formula & theory & remark & electronic reaction energy ΔE$_{r}$ [eV] & Δ$_{r}$G at 200 °C, p$_{i}$ = 1 bar for every gas [eV] & Δ$_{r}$G at 300 °C, p$_{i}$ = 1 bar for every gas [eV] & Δ$_{r}$G at 400 °C, p$_{i}$ = 1 bar for every gas [eV] \\
\hline
reaction Mo(C6H6)(CO)3(g) + 3/2 O2(g) → Mo(s) + C6H6(g) + 3 CO2(g) & r²SCAN+rVV10//rev-vdW-DF2 & this method missed its lab check, putting depositions too far uphill & -7.23 & -7.94 & -8.10 & -8.25 \\